GW (G0W0@r2SCAN) predicts that neutral V_I in orthorhombic Li3ClI2 (Imm2) (supercell of 30 atoms) has a calculated widest band gap in the vicinity of the Fermi level of 3.141 eV and a calculated ε(lowest unoccupied) − ε(highest occupied) of 2.352 eV. r2SCAN+D3(BJ) predicts that monoclinic In8P5As3 (Cm) has a calculated widest band gap in the vicinity of the Fermi level of 0.643 eV and a calculated ε(lowest unoccupied) − ε(highest occupied) of 0.643 eV.